DFT results

Measurements on unstrained MnTe (NiAs type, P63/mmc) find a smallest direct gap of 1.3 eV (approximate). When alpha-MnTe (space group P63/mmc) (-3% uniaxial strain along [0001]) is calculated with r²SCAN, the calculated E_g^dir is 1.075 eV.
We ran HSEsol on a sheet of GeSnSSe3 (on the lattice of TiSnSSe3) (remark: doubtful: the step to a band edge, which was taken from another method's bands, may not hold here) and found that its calculated E_g^dir is 1.009 eV.